Computed values

gallium monoarsenide, (110) surface plane, 10.1 Å slab | PBE+D3(BJ) | calculated bandgap energy: 0.76 eV; vs experiment: bulk GaAs (zincblende, F-43m): band gap 1.4 eV
hafnium dioxide (Pca2_1, no. 29), (010) surface plane, 15.0 Å slab | HSE06@PBE | calculated bandgap energy: 5.40 eV; vs experiment: bulk HfO2 (monoclinic, P21/c): band gap 6.0 eV (approximate)
hafnium titanate (P2_1/c, no. 14), (010) surface plane, 9.5 Å slab | WC | calculated bandgap energy: 2.81 eV; vs experiment: HfTiO4 (orthorhombic, Pbcn): optical gap 3.42 eV (film, annealed, indirect allowed transition, XPS Hf:Ti 0.38:0.62, optical absorption)
Sr3La4 (Cm, no. 8) | PBEsol | calculated bandgap energy: 0.00 eV